Calculated properties

freestanding ZrO2 membrane with (110) faces and 5 cation layers, derived from the monoclinic P21/c polymorph, no adsorbates | r²SCAN+rVV10 (remark: not checked against measurements) | mean bond length in cation layer 1 (counted from the face with the higher vacuum level) 2.051 Å | mean bond length in cation layer 2 (counted from the face with the higher vacuum level) 2.155 Å | mean bond length in cation layer 3 (counted from the face with the higher vacuum level) 2.137 Å | mean bond length in cation layer 4 (counted from the face with the higher vacuum level) 2.139 Å | mean bond length in cation layer 5 (counted from the face with the higher vacuum level) 2.079 Å
Pbcn-Hf0.5Zr0.5O2 containing 3.12 at.% Al (cation basis) and 1.56 at.% F (anion basis), no applied stress, one SQS realization with cell contents Zr16Hf15AlO63F | DFT (PBEsol) (remark: not checked against measurements) | shortest edge of the pseudocubic cell 4.936 Å | middle edge of the pseudocubic cell 5.184 Å | longest edge of the pseudocubic cell 5.678 Å
gas-phase dissociative electron attachment e⁻ + Mo(EtCp)(CO)2(NO) → Mo(EtCp)(CO)2⁻ + NO | B2GP-PLYP-D3(BJ)//ωB97X-D3(BJ) (remark: not checked against measurements) | thermochemical threshold energy at 0 K 2.14 eV
CoSi2(111) (bare, Si-Co-Si termination), O atom (bonded to C, and to Si of the surface) of intact adsorbed acetone, at a coverage of 0.91/nm² | RPBE ΔSCF on r²SCAN+rVV10 geometries (remark: its lab check passed, but had no case like this; a bond of the surface opens) | core-level O 1s binding energy (from the Fermi level, calibrated to one measured line) 530.67 eV